Simulation summary

Ag₄SrAs₂ (R-3m, no. 166) / AM05 / electronic density of states near the Fermi level (within about 0.2 eV) 0.122 states/eV per atom
VIr3 (Pm-3m), at 9 GPa / rVV10 / electronic density of states near the Fermi level (within about 0.2 eV) 0.568 states/eV per atom / Fermi-surface average of vF 4.633 10⁵ m/s
Ti2SiSn (I-4m2), on the lattice of Ti2AlSn / DFT (LDA) / electronic density of states near the Fermi level (within about 0.2 eV) 0.801 states/eV per atom / Fermi-surface average of vF 3.073 10⁵ m/s
Mo₂ReSSe₅ (Cm, no. 8), -0.8% biaxial strain in the (001) plane / HISS+SOC / electronic density of states near the Fermi level (within about 0.2 eV) 0.376 states/eV per atom
Rh₃PtGa₂ (P2/m, no. 10), +2% biaxial strain in the (001) plane / AM05 / electronic density of states near the Fermi level (within about 0.2 eV) 0.748 states/eV per atom
RuAgZn₂ (P4/mmm, no. 123) / DFT-PBEsol / electronic density of states near the Fermi level (within about 0.2 eV) 0.409 states/eV per atom / Fermi-surface average of vF 4.487 10⁵ m/s / G_VRH 69.38 GPa / modulus of elasticity (Hill average) 182.8 GPa / elastic tensor component C11 266.5 GPa / elastic tensor component C12 93.87 GPa
Ga₂SbN₂As (P3m1, no. 156) / hybrid DFT (HSE06) / electronic density of states near the Fermi level (within about 0.2 eV) 0.118 states/eV per atom
MnCoAl (P4/nmm, no. 129) / HSE12 (remark: doubtful: it relaxed to a cell whose proportions differ from the given one's by over 8%) / electronic density of states near the Fermi level (within about 0.2 eV) 0.278 states/eV per atom / spin polarization ratio near the Fermi energy -28.51 % / maximum spin magnetic moment on a single atom 4.339 μB
CaCu2As2 (P-3m1) / DFT-PBEsol / electronic density of states near the Fermi level (within about 0.2 eV) 0.575 states/eV per atom / orientationally averaged unscreened plasma frequency 4.400 eV / intraband plasma frequency ωp (E ∥ ab) 4.950 eV / unscreened plasma frequency along c 3.011 eV / direction-averaged resistivity scaling figure of merit (ρ0λ) 13.30 10⁻¹⁶ Ω m² / in-plane ρ0 × λ (⊥ c) 10.39 10⁻¹⁶ Ω m²
MoCo₂ (Cmcm, no. 63), at 15 GPa / HISS+SOC / electronic density of states near the Fermi level (within about 0.2 eV) 0.477 states/eV per atom
Sc₂ZnAl (P4/mmm, no. 123) / DFT (r2SCAN) / electronic density of states near the Fermi level (within about 0.2 eV) 0.566 states/eV per atom / Fermi-surface average of vF 3.839 10⁵ m/s
rhodium monophosphide (Pnma, no. 62), on the lattice of CoP / hybrid DFT (HSE06) / electronic density of states near the Fermi level (within about 0.2 eV) 0.240 states/eV per atom
Pd5Zn (Cmmm) / r2SCAN+rVV10 / electronic density of states near the Fermi level (within about 0.2 eV) 0.973 states/eV per atom
YVCu₂Te₄ (P2/m, no. 10) / optPBE-vdW / electronic density of states near the Fermi level (within about 0.2 eV) 0.603 states/eV per atom / spin polarization ratio near the Fermi energy 80.69 % / maximum spin magnetic moment on a single atom 2.202 μB
MnP-type PtGe (Pnma), -0.75% biaxial strain in the (100) plane / DFT (r2SCAN) / electronic density of states near the Fermi level (within about 0.2 eV) 0.227 states/eV per atom / strain energy per atom 1.115 meV per atom / ⟨σ∥⟩ (tension positive) -1.539 GPa
V₃Ag (Cmmm, no. 65), on the lattice of Mo3Ag / DFT (LDA) / electronic density of states near the Fermi level (within about 0.2 eV) 1.212 states/eV per atom / Fermi-surface average of vF 2.524 10⁵ m/s
ordered Ta₀.₅Nb₀.₅W₃ (Cmmm, no. 65) / BLYP / electronic density of states near the Fermi level (within about 0.2 eV) 0.430 states/eV per atom
Y₂NiAuC (P4/mmm, no. 123), on the lattice of Y2NiCuC / hybrid DFT (HSE06) / electronic density of states near the Fermi level (within about 0.2 eV) 0.426 states/eV per atom / spin polarization ratio near the Fermi energy 23.86 % / maximum spin magnetic moment on a single atom 0.555 μB
Ti₄Ta₄CrMo (P-1, no. 2), -3.6% biaxial strain in the (001) plane, other dimensions held / DFT-PBEsol / electronic density of states near the Fermi level (within about 0.2 eV) 1.200 states/eV per atom / strain energy per atom 54.58 meV per atom / ⟨σ∥⟩ (tension positive) -16.19 GPa
BaIr₂Cd (R-3m, no. 166) / hybrid DFT (HSE06) / electronic density of states near the Fermi level (within about 0.2 eV) 0.317 states/eV per atom / G_VRH 30.17 GPa / modulus of elasticity (Hill average) 81.06 GPa / elastic tensor component C11 223.1 GPa / elastic tensor component C12 107.8 GPa / elastic tensor component C13 16.71 GPa
Ti₃S₂Se₄ (P-3m1, no. 164) / optB88-vdW / electronic density of states near the Fermi level (within about 0.2 eV) 0.311 states/eV per atom
HfZr₂C (Cmmm, no. 65) / MVS / electronic density of states near the Fermi level (within about 0.2 eV) 0.496 states/eV per atom / Fermi-surface average of vF 4.363 10⁵ m/s
Au3AgNi2 (P4/mmm) / HLE17 / electronic density of states near the Fermi level (within about 0.2 eV) 0.738 states/eV per atom / maximum spin magnetic moment on a single atom 0.000 μB
ZnAg₃ (Pm-3m, no. 221) / rMS-RPBEl / electronic density of states near the Fermi level (within about 0.2 eV) 0.269 states/eV per atom / Fermi-surface average of vF 12.50 10⁵ m/s